* Al₂TiCl₈ (space group C2/c): r2SCAN+U+rVV10 B/G ratio 1.78, longitudinal sound velocity vL 3.09 km s⁻¹, transverse sound velocity 1.75 km s⁻¹, average elastic wave velocity vm 1.95 km s⁻¹, Debye characteristic temperature 197 K, lower limit of lattice thermal conductivity 0.42 W m⁻¹ K⁻¹
* TiIr₃Ga₂ (space group P4/mmm): DFT-r2SCAN absorptive part of the interband relative permittivity at 0.5 eV 24, absorptive part of the interband relative permittivity at 0.75 eV 15, absorptive part of the interband relative permittivity at 1 eV 16, absorptive part of the interband relative permittivity at 1.25 eV 21, absorptive part of the interband relative permittivity at 1.5 eV 23, absorptive part of the interband relative permittivity at 2 eV 16